Simulation summary

- SrMg8Zn4 (space group C2/m), neutral Mg-on-Zn antisite, 26-atom cell: optB88-vdW (remark: doubtful) near-Fermi-level density of states (DOS, window half-width ≈ 0.4 eV) 0.391 states/eV per atom
- Mg6TeSe5 (space group C2/m): LAK MgSe–MgTe mixing energy (Fm3̄m endmembers as reference) 21.59 meV atom⁻¹
- LaIrSbO (space group P4/nmm), (101)-oriented surface, slab thickness = 7.6 Å: SevenNet-0 (machine-learned potential) surface formation energy 0.85 J/m2
- Sr₄Mg₄Ga₃Sn (space group Pm): LDA near-Fermi-level density of states (DOS, window half-width ≈ 0.4 eV) 0.622 states/eV per atom
- cadmium polonide (space group F4̄3m): PBEsol heat of formation -0.18 eV per atom
- Au₂Ag₃ (space group Immm), (010)-oriented surface, slab thickness = 4.1 Å: PBEsol near-Fermi-level density of states (DOS, window half-width ≈ 0.2 eV) 0.338 states/eV per atom
- AuCu₂ (space group I4/mmm), (110)-oriented surface, slab thickness = 10.8 Å: HSE06 calculated band gap 0.00 eV
- BeGeN2 (space group Pna21), (010) surface, 14.8 Å film: vdW-DF2 electron affinity 3.83 eV
- Ag₃ClF₅ (space group Imm2): rev-vdW-DF2 cell volume per atom 16.4 Å^3/atom
- In₂Al₂NP₃ (space group P3m1): r2SCAN a-axis length 3.857 angstrom, unit cell dimension c 12.71 angstrom
- AgCuNiSn (space group R-3m), (10-10) surface, 6.3 Å film: r2SCAN calculated band gap 0.00 eV
- AuCu₅ (space group Cmmm), (010)-oriented surface, slab thickness = 11.0 Å: PET-MAD-S 1.6 (machine-learned potential) surface formation energy 1.88 J/m2